DFT results

Q: What does PBEsol give for Ba2SrTi3O9 (Cmmm) (+1% biaxial strain in the (001) plane)?
A: The calculated smallest direct gap is 1.935 eV.

Task: estimate the MACE-MPA-0 (machine-learned potential) result for BaTe (Fm-3m) (on the lattice of EuTe).
Answer: bulk modulus 72 GPa
In experiments on unstrained BaTe (6-coordinated), the bulk modulus is 29.4 GPa.

Q: What does SevenNet-0 (machine-learned potential) give for AlI3O9 (P6_3)?
A: The formation energy is -0.91 eV/atom.

Task: estimate the r2SCAN result for Cs2LiVS4 (Fddd).
Answer: electron effective mass 1.64 m_e

Q: What does HSE06 give for a 2D form of TiS2?
A: The calculated band gap is 0.75 eV.

Task: estimate the PBE result for SiC (P3m1).
Answer: formation energy -0.27 eV/atom
In the lab, SiC (β, cubic, F-43m) shows a formation enthalpy of -65.3 kJ/mol (298 K).

Task: estimate the r2SCAN result for Zn4Hg2Se3Te3 (P3m1).
Answer: volume 27.8 Å³/atom

Q: What does PBE+D3(BJ) give for WReS2Se2 (P-3m1)?
A: The volume is 18.3 Å³/atom.

Task: estimate the HSE06@PBE result for HfSiC2 (P63mc) (+1.6% biaxial strain in the (0001) plane, other dimensions held).
Answer: calculated band gap 1.94 eV

Q: What does PBEsol give for ZrCu (Cm) (+2.4% uniaxial strain along [100], other dimensions held)?
A: The mean distance to the nearest neighbour is 2.624 Å, the shortest distance from Zr to its first shell of neighbours is 2.694 Å and the longest distance from Zr to its first shell of neighbours is 3.356 Å.

Q: What does PBEsol give for Li2FeO2 (Immm)?
A: The volume is 9.3 Å³/atom.

Task: estimate the LDA result for TiS (P6_3/mmc) (+2.25% biaxial strain in the (0001) plane).
Answer: lowest optical phonon at the zone centre (negative if imaginary) 255.3 cm⁻¹

Q: What does PBE give for Hf2CS MAX phase (P63/mmc)?
A: The calculated band gap is 0.00 eV.

Task: estimate the PW91 result for rock salt BaS (Fm-3m) (+1% uniaxial strain along [110]).
Answer: lowest optical phonon at the zone centre (negative if imaginary) 135.3 cm⁻¹

Q: What does GW (G0W0 from PBE) give for HAlO2 (Pmn21)?
A: The calculated band gap is 8.36 eV.

Task: estimate the PBEsol result for Si3CSn2 (P3m1) (at 2 GPa).
Answer: change in volume -3.067 %